First-principles data

Compound & Symmetry & Theory & Remark & ΔH$_{f}$ [eV atom⁻¹] \\
\hline
KNaZn2P2 & P-3m1 & HSE06 & doubtful: it includes the strain energy of another functional's geometry & -0.50 \\